First-principles data

formula; space group; method; atomic volume [Å³ per atom]
IrIn4; Im-3m, #229; MS-B86bl; 24
Ba2LuO3F; P4/nmm, #129; HSE06; 18